DFT results

| formula | symmetry | case | functional | remark | result | expt. |
|---|---|---|---|---|---|---|
| ScSiS3 | R-3 | - | r2SCAN+rVV10 | - | magnetic moment 0.00 μ_B/atom | - |
| Ta2MnAl3 | R-3m | - | r²SCAN | - | magnetic moment 0.00 μ_B/atom | - |
| Ca2SeS | Pmmn | - | r²SCAN | - | calculated density 3.19 g/cm³; E_hull (compound itself excluded from the hull) 93 meV/atom; atomisation energy per atom 4.71 eV/atom | - |
| BeGeAs2 | P41212 | - | G₀W₀@r2SCAN (with r2SCAN's spin-orbit coupling added) | - | calculated smallest direct gap from G0W0 with spin-orbit coupling 1.48 eV; calculated Eg,dir − Eg (G0W0+SOC) 0.43 eV | - |
| Pd3Ni3Hf2 | P3m1 | - | r²SCAN | - | calculated band-gap energy 0.00 eV | - |
| CuBa4Li3P4 | P6_3/mmc | - | HSE | - | calculated minimum direct band gap 1.14 eV; calculated energy gap including spin-orbit interaction 1.14 eV | - |
| SnPdIrHf2As | R3m | interstitial helium (He_i) | r²SCAN | - | Eb of one added He atom -1.01 eV; excess volume of the cell with one added He atom over the pristine cell 2.5 Å³; ΔM_tot of the cell on adding one He atom 0.00 Bohr magnetons | - |
| MgPtO4H2 | P2_1/c | - | r²SCAN | - | elongation of the Wulff polyhedron 1.14; Wulff shape flatness 1.05; weighted surface energy of the Wulff shape 1.54 J/m^2; E_f of a 5 nm nanoparticle -1.337 eV/atom | - |
| Cu2SrSi2 | I4/mmm | - | GGA-PBEsol | - | G 61 GPa; modulus of elasticity 151 GPa | - |
| ScMgCsSe2S | P2_1/m | - | r2SCAN+rVV10 | - | heat of formation -1.76 eV/atom | - |
| Ba2Sc2O5 | Ima2 | - | r²SCAN | - | calculated density 5.03 g/cm³; E_hull (compound itself excluded from the hull) 33 meV/atom; atomisation energy per atom 6.33 eV/atom | - |
| FeMnGe | P-62m | - | r²SCAN | - | calculated density 7.74 g/cm³; atomisation energy per atom 4.05 eV/atom; density of states at the Fermi energy 0.606 per eV per atom | - |
| NaK7 | Fm-3m | - | r²SCAN | - | magnetic moment 0.00 μ_B/atom | - |
| TcNiCu2O4 | P-1 | - | r2SCAN+U | - | site magnetic moment (max.) 1.66 Bohr magnetons; saturation magnetic polarisation Js 0.00 T; FM stabilisation energy against the most favourable competing order -100 meV per magnetic atom | - |
| Ti31RhSc8N40 | P4/m | nonmagnetic calculation | r²SCAN | - | calculated density 5.30 g/cm³; atomisation energy per atom 6.59 eV/atom; density of states at the Fermi energy 0.365 per eV per atom | - |
| CuSi2P3 | Cc | - | r²SCAN | - | heat of formation -0.27 eV/atom | - |
| V3(BO3)2 | R-3 | - | HSE06 (on a learned potential's structures, which DFT didn't relax again where its forces were small, with any size correction from that potential's own relaxations, and in HSE06's lattice) | - | copper interstitial migration energy along the most favorable pathway (HSE06) 0.46 eV | - |
| Ni20CsN4 | P4/mmm | - | r²SCAN | the magnetic order is undecided | site magnetic moment (max.) 0.84 Bohr magnetons; saturation magnetic polarisation Js 0.30 T; absolute spin polarisation at the Fermi level 65 %; FM stabilisation energy against the most favourable competing order 0.0 meV per magnetic atom | - |
| Al2Ta3C | P4_132 | (2 2 1)-oriented surface | r²SCAN | - | surface formation energy 2.55 J/m^2 | - |
| TiNF | Pmmn | - | DD-RSH-CAM | - | calculated band-gap energy 2.39 eV | - |
| GaPO4 | P2_1/c | nonmagnetic calculation | r2SCAN+rVV10 | - | heat of formation -2.30 eV/atom | GaPO4 (trigonal, P3121): formation enthalpy = -1413 kJ/mol, or -2.441 eV/atom |
| VTi2C3 | P6_3/mmc | - | GGA-PBEsol | - | atomic volume 9.5 Å³ per atom | - |
| B2SO6 | I-42m | - | r2SCAN+rVV10 | - | calculated density 2.30 g/cm³; E_hull (compound itself excluded from the hull) 64 meV/atom; atomisation energy per atom 5.58 eV/atom | - |
| YBa2F7 | C2/c | - | r²SCAN | - | hole polaron level depth (ε_pol − E_VBM) 4.58 eV; self-trapped hole (STH) binding energy 1.98 eV | - |
| BaCsSiTe3 | C2/m | - | HSE | - | calculated band-gap energy 2.68 eV | - |
| AlFe6B6 | Cmmm | - | r²SCAN | - | calculated density 6.45 g/cm³; E_hull (compound itself excluded from the hull) 6 meV/atom; atomisation energy per atom 5.57 eV/atom; density of states at the Fermi energy 0.36 per eV per atom | - |
| Pb2CaO3 | Pnma | - | HSE | - | calculated minimum direct band gap 2.67 eV | - |
| CuSeO4 | P-1 | - | r2SCAN+U+rVV10 | - | calculated density 4.88 g/cm³; E_hull (compound itself excluded from the hull) 26 meV/atom | - |
| Pt7Sc16Ge8 | P1 | - | r²SCAN | - | magnetic moment 0.00 μ_B/atom | - |
| Nb11VB23H | P1 | - | the RPA on the rivals' mixture (on r2SCAN's orbitals) | - | RPA energy relative to competing phases 22 meV/atom | - |
| PbZn2Si6As8 | P4_332 | - | HSE | - | calculated minimum direct band gap 1.23 eV; calculated energy gap including spin-orbit interaction 1.02 eV | - |
| PbSm2ZrO7 | Ama2 | - | HSE | 4f levels left out | calculated minimum direct band gap 3.82 eV | - |